{"formula": "monoclinic ZrO2", "sg": "P2_1/c, #14", "case": "gallium atom occupying a zirconium lattice site complexed with a silicon atom occupying a zirconium lattice site, charge 0, spin 1/2, about C1 symmetry, nucleus: O with 1 O at 2.13 Å and 3 Zr at 2.16 to 2.22 Å, with the most spin", "xc": "DFT-HSE06", "remark": "a lower, rearranged state exists", "isotropic ¹⁷O hyperfine coupling a [MHz]": -84.2, "axial ¹⁷O hyperfine coupling b (A∥ = a + 2b) [MHz]": -92.0, "quadrupole coupling eQVzz/h of ¹⁷O [MHz]": -8.25, "field-gradient asymmetry η": 0.10, "net spin on the atom (in its Voronoi cell) [electrons]": 0.572, "net s spin on the atom (in its PAW sphere) [electrons]": 0.014}
{"formula": "h-BN", "sg": "P63/mmc", "case": "O on N's site next to a vacancy of B, at the measured lattice, charge 0, spin 1, about C2v symmetry, nucleus: O with 2 B at 1.38 Å, part of the defect, 2.76 Å from the atom with the most spin", "xc": "DD-PBE0 on HSE06 geometries", "isotropic ¹⁷O hyperfine coupling a [MHz]": -18.4, "axial ¹⁷O hyperfine coupling b (A∥ = a + 2b) [MHz]": -3.28, "quadrupole coupling eQVzz/h of ¹⁷O [MHz]": -5.20, "net spin on the atom (in its Voronoi cell) [electrons]": 0.041}
{"formula": "B1 MgO", "case": "boron atom occupying a magnesium lattice site complexed with a sodium atom occupying a magnesium lattice site, charge -1, spin 1/2, about Cs symmetry, nucleus: O with 1 B at 1.52 Å, 4 Mg at 2.08 to 2.44 Å and 1 Na at 2.19 Å, 1.52 Å from the atom with the most spin, mean of 2 alike", "xc": "DD-PBE0 on HSE06 geometries", "isotropic ¹⁷O hyperfine coupling a [MHz]": -58.9, "axial ¹⁷O hyperfine coupling b (A∥ = a + 2b) [MHz]": -6.30, "quadrupole coupling eQVzz/h of ¹⁷O [MHz]": -4.90, "net spin on the atom (in its Voronoi cell) [electrons]": 0.044}
{"formula": "polar orthorhombic HfO2", "sg": "Pca2_1, #29", "case": "aluminum atom occupying a hafnium lattice site complexed with a titanium atom occupying a hafnium lattice site, charge 0, spin 1/2, about C1 symmetry, nucleus: O with 1 Al at 1.88 Å, 1 Hf at 2.23 Å and 1 Ti at 2.70 Å, with the most spin", "xc": "PBEsol on HSE06 geometries", "remark": "a lower, rearranged state exists; the electron may be partly the host's own", "isotropic ¹⁷O hyperfine coupling a [MHz]": -28.6, "axial ¹⁷O hyperfine coupling b (A∥ = a + 2b) [MHz]": -91.5, "quadrupole coupling eQVzz/h of ¹⁷O [MHz]": -9.08, "net spin on the atom (in its Voronoi cell) [electrons]": 0.601}
{"formula": "alpha-Al2O3", "sg": "R-3c, #167", "case": "gallium atom occupying an aluminum lattice site complexed with a native oxygen interstitial, charge -1, spin 1/2, about C1 symmetry, nucleus: O with 4 Al at 1.83 to 1.99 Å, 2.18 Å from the atom with the most spin", "xc": "r2SCAN on HSE06 geometries", "remark": "this charge is never the stable one; in a test radical the isotropic part was over 25% off the all-electron value", "isotropic ¹⁷O hyperfine coupling a [MHz]": -30.0, "axial ¹⁷O hyperfine coupling b (A∥ = a + 2b) [MHz]": -7.84}
{"formula": "zincite (ZnO)", "case": "nickel atom occupying a zinc lattice site, charge 0, spin 1, about Cs symmetry, nucleus: O with 3 Zn at 1.96 to 1.97 Å and 1 Ni at 1.99 Å, 1.99 Å from the atom with the most spin", "xc": "PBEsol on HSE06 geometries", "remark": "rough, as it's sensitive to the k-mesh", "isotropic ¹⁷O hyperfine coupling a [MHz]": -12.1, "axial ¹⁷O hyperfine coupling b (A∥ = a + 2b) [MHz]": -1.74}
{"formula": "rutile SnO2", "case": "tungsten atom occupying a tin lattice site, charge +1, spin 1/2, about D2h symmetry, nucleus: O with 3 Sn at 2.06 Å, 3.61 Å from the atom with the most spin, mean of 4 alike", "xc": "DFT-HSE06", "remark": "sensitive to the k-mesh", "isotropic ¹⁷O hyperfine coupling a [MHz]": -1.09, "axial ¹⁷O hyperfine coupling b (A∥ = a + 2b) [MHz]": 0.23, "quadrupole coupling eQVzz/h of ¹⁷O [MHz]": 6.72, "field-gradient asymmetry η": 0.07, "net spin on the atom (in its Voronoi cell) [electrons]": 0.001}
{"formula": "HfZrO4", "sg": "Pc, #7", "case": "cobalt atom occupying a hafnium lattice site, polar orthorhombic phase, Hf and Zr in alternate (001) planes, charge -2, spin 3/2, about C1 symmetry, nucleus: O with 1 Zr at 2.05 Å, 1 Hf at 2.07 Å and 1 Co at 2.08 Å, 2.08 Å from the atom with the most spin", "xc": "PBEsol on HSE06 geometries", "isotropic ¹⁷O hyperfine coupling a [MHz]": -12.8, "axial ¹⁷O hyperfine coupling b (A∥ = a + 2b) [MHz]": -2.74, "quadrupole coupling eQVzz/h of ¹⁷O [MHz]": 1.75, "net spin on the atom (in its Voronoi cell) [electrons]": 0.055}